Computed values

Formula & Symmetry & Case & Theory & Remark & Critical engineering strain εc at peak tensile stress [%] \\
\hline
TiO2 & I41/amd, #141 & anatase-type lattice, tensile strain along [100] under uniaxial stress, other stresses relaxed & r2SCAN & not checked against measurements; in r2SCAN an instability sets in before the peak & 22.5 \\
GaP & P63mc, #186 & wurtzite phase, under uniaxial tensile stress in the [0001] direction & PBEsol & not checked against measurements & 15 \\
Ti2AlC & P63/mmc & MAX-phase structure, in tension along [2-1-10], other stresses relaxed & PBEsol & not checked against measurements & 20 \\
Ag & Fm-3m, #225 & tensile loading in the [211] direction, uniaxial stress state & r2SCAN & not checked against measurements; in r2SCAN an instability sets in before the peak & 17.5 \\
MoP & P-6m2 & WC-type structure, in tension along [0001], other stresses relaxed & PBEsol & not checked against measurements; in r2SCAN an instability sets in before the peak & 37.5 \\
Si & P63/mmc & hexagonal-diamond structure, in tension along [0001], other stresses relaxed & RPBE & not checked against measurements & 17.5 \\
SrF2 & Fm-3m, #225 & cubic fluorite phase, [100] tensile loading, zero lateral and shear stresses & r2SCAN & not checked against measurements; in r2SCAN an instability sets in before the peak & 50 \\
BAs & F-43m, #216 & tensile loading in the [211] direction, uniaxial stress state & r2SCAN & not checked against measurements & 16.2 \\
Mo3Al & Pm-3n, #223 & Cr3Si prototype, [111] tensile loading, all other stresses zero & PBEsol & not checked against measurements & 21.3 \\
CuAl2 & I4/mcm, #140 & C16-type, [001] tensile loading, transverse and shear stresses relaxed & r2SCAN & not checked against measurements; the functionals may not fail in the same way & 6.2 \\
CdSe & F-43m & in tension along [111], other stresses relaxed & RPBE & not checked against measurements & 12.5 \\
ZnTe & F-43m, #216 & tensile loading in the [111] direction, uniaxial stress state & RPBE & not checked against measurements & 11.2 \\
RuSi & Pm-3m, #221 & tensile loading in the [211] direction, uniaxial stress state & PBEsol & not checked against measurements; in r2SCAN an instability sets in before the peak & 22.5 \\
BeSe & F-43m, #216 & tensile loading in the [110] direction, uniaxial stress state & r2SCAN & not checked against measurements & 25 \\